Simulation summary

Al3Sc with 0.8% Ta substituted for Sc by DFT-PBE → antiphase boundary energy on the cross-slip plane 339 mJ/m², change of the lattice constant by the solute -0.112 %, site-exchange energy 2.62 eV